Simulation summary

- ordered Ta₀.₅Nb₀.₅P in Cm: PBE bulk modulus 196 GPa